First-principles data

When EuLiP in P63/mmc is calculated with DFT-LDA, the density of electronic states g(E) within roughly 0.2 eV on either side of the Fermi level is 1.398 states/eV per atom, the DOS spin polarization near E_F is 98.23 % and the highest spin moment of any atom is 6.738 μ_B. We ran rVV10 on YPdAl₅ intermetallic in #123 (+1% uniaxial deformation along [100], cell otherwise fixed) and found that its density of electronic states g(E) within roughly 0.2 eV on either side of the Fermi level is 0.320 states/eV per atom, its strain energy is 0.946 meV atom⁻¹ and its stress along the uniaxial loading direction (positive for tension) is 1.661 GPa. When Ti₃Mo₂Cu intermetallic in #123 is calculated with r2SCAN meta-GGA, the density of electronic states g(E) within roughly 0.2 eV on either side of the Fermi level is 1.063 states/eV per atom, the Hill shear modulus is 24.91 GPa, the polycrystalline Young's modulus (Hill) is 71.02 GPa, the single-crystal elastic constant C11 is 223.3 GPa, the single-crystal elastic constant C12 is 142.5 GPa and the single-crystal elastic constant C13 is 113.8 GPa. We ran optB88-vdW on Zr2PdSi2 in Immm (at 3 GPa) and found that its density of electronic states g(E) within roughly 0.2 eV on either side of the Fermi level is 0.664 states/eV per atom. When Ti₆Ge₂Pt in #189 (keeping the Ti₆Ge₂Si lattice) is calculated with AM05, the density of electronic states g(E) within roughly 0.2 eV on either side of the Fermi level is 1.300 states/eV per atom. When Al₂GeO in #122 is calculated with DFT (PBEsol), the density of electronic states g(E) within roughly 0.2 eV on either side of the Fermi level is 0.085 states/eV per atom. We ran vdW-DF2 on VCo₃B₂ (vanadium cobalt boride) in #191 and found that its density of electronic states g(E) within roughly 0.2 eV on either side of the Fermi level is 0.812 states/eV per atom. We ran HSE06 hybrid DFT on CoNi₃Si₄ (cobalt nickel silicide) in #146 (+3% biaxial strain in (112̄0), no Poisson relaxation) and found that its density of electronic states g(E) within roughly 0.2 eV on either side of the Fermi level is 0.181 states/eV per atom. When In₃GaAs₃P in #123 (biaxial ε_∥ = -1.2%, (001) plane) is calculated with r2SCAN meta-GGA, the density of electronic states g(E) within roughly 0.2 eV on either side of the Fermi level is 0.505 states/eV per atom, the strain energy is 3.477 meV atom⁻¹ and the mean in-plane stress (negative in compression) is -2.129 GPa. When TaTi₂Se₄Te₂ in #156 (+2% biaxial strain in (0001), no Poisson relaxation) is calculated with DFT-LDA (remark: doubtful: the average over energy may be far from the value at the Fermi level itself, and can even change the other way), the density of electronic states g(E) within roughly 0.2 eV on either side of the Fermi level is 0.921 states/eV per atom. We ran r2SCAN meta-GGA on Hf₃Ta₃Si₄ (hafnium tantalum silicide) in #38 and found that its density of electronic states g(E) within roughly 0.2 eV on either side of the Fermi level is 0.281 states/eV per atom. When WNbTe4 in Cmm2 is calculated with r2SCAN+rVV10, the density of electronic states g(E) within roughly 0.2 eV on either side of the Fermi level is 0.497 states/eV per atom. We ran r2SCAN meta-GGA on CoAgCu2 in Pmm2 and found that its density of electronic states g(E) within roughly 0.2 eV on either side of the Fermi level is 0.423 states/eV per atom, its DOS spin polarization near E_F is -39.87 % and its highest spin moment of any atom is 2.038 μ_B. We ran HSE12s+SOC on Sr₂Ir intermetallic in #225 and found that its density of electronic states g(E) within roughly 0.2 eV on either side of the Fermi level is 0.864 states/eV per atom and its mean Fermi velocity ⟨v_F⟩ is 3.738 10⁵ m/s. We ran vdW-DF-cx on PSe₂ in #166 and found that its density of electronic states g(E) within roughly 0.2 eV on either side of the Fermi level is 0.445 states/eV per atom. When MnSn₂ (manganese distannide) in #139 is calculated with r2SCAN meta-GGA (remark: not the ground state), the density of electronic states g(E) within roughly 0.2 eV on either side of the Fermi level is 0.589 states/eV per atom, the mean Fermi velocity ⟨v_F⟩ is 6.913 10⁵ m/s, the DOS spin polarization near E_F is -30.07 %, the single-crystal elastic constant C11 is 72.71 GPa, the single-crystal elastic constant C12 is 28.95 GPa and the single-crystal elastic constant C13 is 36.57 GPa. When NiAs-type IrSn (at 12 gigapascals) is calculated with SG4, the density of electronic states g(E) within roughly 0.2 eV on either side of the Fermi level is 0.360 states/eV per atom and the mean Fermi velocity ⟨v_F⟩ is 8.408 10⁵ m/s. We ran TPSS on FeRhNi₂ intermetallic in #123 and found that its density of electronic states g(E) within roughly 0.2 eV on either side of the Fermi level is 0.713 states/eV per atom, its mean Fermi velocity ⟨v_F⟩ is 3.526 10⁵ m/s, its DOS spin polarization near E_F is -12.39 % and its highest spin moment of any atom is 2.956 μ_B. When La₂ZrO₂ (lanthanum zirconium oxide) in #139 is calculated with HSE06 hybrid DFT, the density of electronic states g(E) within roughly 0.2 eV on either side of the Fermi level is 0.843 states/eV per atom. We ran MS-PBEl on Ti2CrIr2CuGa2 in P-4m2 (+1.5% uniaxial strain along [100]) and found that its density of electronic states g(E) within roughly 0.2 eV on either side of the Fermi level is 0.419 states/eV per atom, its DOS spin polarization near E_F is -26.45 % and its highest spin moment of any atom is 1.859 μ_B. We ran DFT (PBEsol) on ZrTi₅AlP₂ (zirconium titanium aluminum phosphide) in #38 (keeping the ZrTi₅AlAs₂ lattice) and found that its density of electronic states g(E) within roughly 0.2 eV on either side of the Fermi level is 0.512 states/eV per atom. We ran DFT (PBEsol) on PdNiPtSi2 in Pmc21 (-1.2% biaxial strain in the (100) plane) and found that its density of electronic states g(E) within roughly 0.2 eV on either side of the Fermi level is 0.144 states/eV per atom, its strain energy is 2.392 meV atom⁻¹ and its mean in-plane stress (negative in compression) is -2.386 GPa. When InGaPSb in #47 is calculated with LDA (VWN), the density of electronic states g(E) within roughly 0.2 eV on either side of the Fermi level is 0.491 states/eV per atom and the mean Fermi velocity ⟨v_F⟩ is 8.132 10⁵ m/s. We ran HSE06 hybrid DFT on LaC2 in C2/m and found that its density of electronic states g(E) within roughly 0.2 eV on either side of the Fermi level is 0.095 states/eV per atom. When Fe₂Al₂Si (iron aluminum silicide) in #164 is calculated with HSE06 hybrid DFT, the density of electronic states g(E) within roughly 0.2 eV on either side of the Fermi level is 0.598 states/eV per atom, the Hill shear modulus is 81.49 GPa, the polycrystalline Young's modulus (Hill) is 212.4 GPa, the single-crystal elastic constant C11 is 297.9 GPa, the single-crystal elastic constant C12 is 164.4 GPa and the single-crystal elastic constant C13 is 94.44 GPa. We ran DFT-LDA on Zr₆FeGaSn intermetallic in #174 and found that its density of electronic states g(E) within roughly 0.2 eV on either side of the Fermi level is 1.145 states/eV per atom. When ZrTiZnGa in I-4m2 (-3.6% biaxial strain in the (001) plane) is calculated with rSCAN, the density of electronic states g(E) within roughly 0.2 eV on either side of the Fermi level is 0.724 states/eV per atom and the mean Fermi velocity ⟨v_F⟩ is 3.980 10⁵ m/s. We ran LDA (VWN) on A15 Mo3Ge in Pm-3n (remark: doubtful) and found that its density of electronic states g(E) within roughly 0.2 eV on either side of the Fermi level is 0.439 states/eV per atom. When Zr4RhCo in I422 is calculated with N12, the density of electronic states g(E) within roughly 0.2 eV on either side of the Fermi level is 1.395 states/eV per atom. When Ti₅Mg₃ intermetallic in #65 is calculated with HISS+SOC, the density of electronic states g(E) within roughly 0.2 eV on either side of the Fermi level is 0.835 states/eV per atom. We ran HSE06 hybrid DFT on NbMo₇ intermetallic in #123 (at 20 gigapascals) and found that its density of electronic states g(E) within roughly 0.2 eV on either side of the Fermi level is 0.385 states/eV per atom. When MgZr₄Co₅ intermetallic in #123 is calculated with DFT-LDA (remark: doubtful), the density of electronic states g(E) within roughly 0.2 eV on either side of the Fermi level is 0.929 states/eV per atom and the highest spin moment of any atom is 0.000 μ_B.